| Formula | Symmetry | Functional | Remark | Result |
|---|---|---|---|---|
| Zr5Ti4N10 | P-1 | DFT-r2SCAN | - | E_f -1.87 eV atom⁻¹ |
| AlNbO3 (10-12) surface | P-6m2 | DFT-r2SCAN | may be polar | γ_surf 2.05 J m⁻² |
| NbRe5N3 | P63mc | DFT-r2SCAN | - | shear modulus of elasticity 222 GPa; modulus of elasticity 560 GPa |
| Sr4LaAsSe4 (001) surface | I4/m | r2SCAN+rVV10 | - | γ_surf 0.56 J m⁻² |